Calculations on Li2YScTe4 [P-1] with r2SCAN yield an electron band mass of 0.37 m₀.
With PBEsol, we obtain for AgAlSe2O8 [C2/m] (under 4 GPa) an electron band mass of 0.45 m₀.